compound; space group; method; valence-band separation Ev1 − Ev2 [eV]
NaRb₂BAs₂; C2/m; r2SCAN+rVV10; 0.07
SnLi₂GeBr₆; R3; r2SCAN+rVV10; 0.39
CsH₂F₃; P2₁2₁2₁; r2SCAN; 0.00
C₆H₄N₄S; Pbcn; r2SCAN+rVV10; 0.00